HSE06 hybrid DFT gives Cs16OF15 (space group #166) a calculated band gap of 3.48 eV.
r2SCAN meta-GGA gives SrCu2Zn9 (space group I41/amd) a density of 7.19 g/cm³, an energy above competing phases of -7 meV/atom, a cohesive energy of 2.12 eV/atom and a states at Fermi level of 0.31 per eV per atom.
r2SCAN+rVV10 predicts that Tl2PbSb (space group Pbcm) has a magnetic moment of 0.00 μB/atom.
r2SCAN meta-GGA gives Co2AlSn (space group #225) a largest atomic moment of 0.87 μB, a magnetisation of 0.32 T, a size of the spin polarisation at Fermi level of 25 % and a lead of parallel spins over the best other order of 56 meV per magnetic atom.